DFT results

Within rev-vdW-DF2, Si2H6* on CsCl-structured RuSi(110), Ru/Si-terminated, precovered with 14.4 Si nm⁻² (0.97 nm² cell) is found to have a q_ads (Bader) of -0.04 e, a Δφ on adsorption of 0.02 eV and a highest unscaled harmonic adsorbate frequency ω_max of 2152 cm-1. MoCl5 adsorbed on Si-terminated Mo3Si(110) precovered with 7.4 Cl per nm² (1.35 nm² cell) was studied in rev-vdW-DF2 (remark: the layer rearranges into a higher form than its reference, and a lower one may exist), where its q_ads (Bader) equals -0.52 e, its Δφ on adsorption equals 0.23 eV and its highest unscaled harmonic adsorbate frequency ω_max equals 419 cm-1. Ru(CO)4 adsorbed on Ru(0001) precovered with 10.1 O per nm² (1.59 nm² cell) was studied in rev-vdW-DF2 (remark: a ligand is bound by another atom than usual), where its q_ads (Bader) equals -0.41 e, its Δφ on adsorption equals -0.19 eV and its highest unscaled harmonic adsorbate frequency ω_max equals 2050 cm-1. Cl2 at the clean hexagonal La2O3(0001) surface (coverage 0.83 per nm², intact) was studied in r2SCAN+rVV10 (remark: partly dissociated, with a bond stretched by over 18%), where its adsorbate net charge from Bader analysis equals -0.54 e and its VL shift upon adsorption equals 0.82 eV. Within rev-vdW-DF2, SiH3SiHSiH3 adsorbed on Si-terminated tetragonal WSi2(112) precovered with 14.5 Si per nm² (1.24 nm² cell) (remark: an adsorbed state may be short-lived; the search may have missed a lower arrangement of the layer) is found to have a q_ads (Bader) of 0.03 e, a Δφ on adsorption of -0.19 eV and a highest unscaled harmonic adsorbate frequency ω_max of 2152 cm-1. Within r2SCAN+rVV10, Hf(NEtMe)4 adsorbed on Si(100)-(2×1), with one F on each dimer atom (coverage 0.42 per nm², intact) (remark: partly dissociated, with a bond stretched by over 18%; at best metastable, as a reacted form is lower in r2SCAN+rVV10) is found to have an adsorbate net charge from Bader analysis of 0.16 e and a VL shift upon adsorption of -0.91 eV. Al(CH3) adsorbed on RuAl(110) exposing both Al and Ru atoms was studied in rev-vdW-DF2, where its q_ads (Bader) equals 1.04 e, its ΔΦ upon adsorption (1 adsorbate per 1.01 nm²) equals -0.19 eV and its highest unscaled harmonic adsorbate frequency ω_max equals 3022 cm-1. SiMe3(NHSiMe3) adsorbed on fluorinated anatase TiO2(101), with 5.2 terminal F and 5.2 bridging F per nm² (coverage 0.86 per nm², intact) was studied in r2SCAN+rVV10 (remark: the gap nearly closes, so it's sensitive to the cell and method), where its adsorbate net charge from Bader analysis equals 0.33 e, its VL shift upon adsorption equals -0.98 eV and its adsorbate magnetic moment, Hirshfeld spin analysis, magnitude equals 0.27 μ_B.